First-principles data

clean Ru(0001) surface, reaction Si(nPr)(OMe)3 → C6H15O3Si* + H* (by C-H scission; Si(nPr)(OMe)3 = trimethoxy(propyl)silane), lateral cell area: 1.01 nm²
functional: r2SCAN+rVV10
net Bader charge of the reacting Ru atom at the TS: 0.04 e
net Bader charge of the reacting C atom at the TS: -0.97 e
net Bader charge of the reacting H atom at the TS: -0.04 e